Relaxed structures from a DFT study of the reaction Ti(N(CH3)2)3(Cp)* → Ti(N(CH3)2)2(Cp)* + N(CH3)2* on Si-terminated C54-TiSi2(111) precovered with 8.8 Si per nm²

They can include metastable forms and reference structures, such as a clean host or a free molecule. Learned potentials proposed many of the starting structures, and made any amorphous part.

A slab (Si80Ti32), relaxed in rev-vdW-DF2 with the first 40 atoms held:
112
Lattice="13.9682 0 0 -5.9337 13.0041 0 0 0 30" pbc="T T F"
Si 10.981 0.555 6
Si 1.509 2.181 6
Si 6.006 3.806 6
Si 10.502 5.432 6
Si 1.03 7.057 6
Si 5.526 8.683 6
Si -3.946 10.308 6
Si 0.551 11.934 6
Si 8.08 1.548 6.934
Si -1.392 3.174 6.934
Si 3.104 4.799 6.934
Si 7.601 6.425 6.934
Si -1.871 8.05 6.934
Si 2.625 9.676 6.934
Si 7.122 11.301 6.934
Si -2.35 12.927 6.934
Ti 13.449 0.798 7.256
Ti 3.977 2.423 7.256
Ti 8.473 4.049 7.256
Ti -0.999 5.674 7.256
Ti 3.498 7.3 7.256
Ti 7.994 8.925 7.256
Ti -1.478 10.551 7.256
Ti 3.019 12.176 7.256
Ti 6.051 0.165 8.19
Ti 10.548 1.791 8.19
Ti 1.076 3.416 8.19
Ti 5.572 5.042 8.19
Ti 10.068 6.667 8.19
Ti 0.597 8.293 8.19
Ti 5.093 9.918 8.19
Ti -4.379 11.544 8.19
Si 1.948 1.04 8.512
Si 6.445 2.666 8.512
Si 10.941 4.291 8.512
Si 1.469 5.917 8.512
Si 5.965 7.542 8.512
Si -3.506 9.168 8.512
Si 0.99 10.793 8.512
Si 5.486 12.419 8.512
Si 8.517 0.415 9.439
Si 12.996 2.066 9.439
Si 3.537 3.679 9.418
Si 8.037 5.285 9.432
Si -1.433 6.943 9.418
Si 3.059 8.547 9.424
Si -1.935 11.808 9.415
Si 7.527 10.183 9.451
Si 4.32 1.299 9.708
Si 8.833 2.91 9.743
Si -0.639 4.551 9.694
Si 3.852 6.16 9.711
Si 8.332 7.774 9.695
Si -1.14 9.433 9.688
Si 3.381 11.029 9.727
Si 7.86 12.661 9.704
Si 10.898 0.654 10.619
Si 10.467 5.506 10.603
Si 1.431 2.255 10.667
Si 5.904 3.889 10.719
Si 0.945 7.132 10.671
Si 5.462 8.745 10.724
Si -4.053 10.373 10.663
Si 0.446 12.013 10.677
Ti 1.349 9.641 10.947
Ti 6.828 1.501 10.977
Ti 1.873 4.75 10.987
Ti 6.359 6.369 10.983
Ti -3.107 8.006 11.005
Ti -3.627 12.863 10.983
Ti 11.334 3.161 11.082
Ti 5.848 11.259 11.143
Ti 13.376 0.873 11.89
Ti 3.831 2.508 11.949
Ti -1.078 5.763 11.893
Ti 3.338 7.358 11.932
Ti 7.938 8.937 11.915
Ti -1.639 10.625 11.909
Ti 2.873 12.225 11.944
Ti 8.306 4.096 11.987
Si 3.713 9.826 12.138
Si 4.784 0.148 12.177
Si -0.154 3.417 12.154
Si 4.354 5.06 12.238
Si 8.968 6.623 12.162
Si -0.593 8.306 12.195
Si 8.312 11.503 12.199
Si 9.244 1.704 12.27
Si 5.227 12.979 13.038
Si 10.659 4.77 13.103
Si 1.841 1.05 13.199
Si 6.249 2.599 13.178
Si 1.392 5.952 13.184
Si 5.576 7.688 13.172
Si -3.621 9.179 13.225
Si 0.803 10.804 13.156
Si 7.11 0.382 13.509
Si 11.778 2.248 13.534
Si 7.212 6.106 13.539
Si 1.696 8.599 13.538
Si 2.116 3.667 13.584
Si -2.607 7.025 13.606
Si 6.35 9.964 13.565
Si -3.281 11.809 13.56
Si 4.356 11.079 14.113
Si 0.164 2.301 14.345
Si 9.45 3.071 14.311
Si 4.526 3.865 14.321
Si -0.861 12.027 14.347
Si -0.269 7.157 14.375
Si 8.67 10.397 14.38
Si 7.211 4.096 14.798
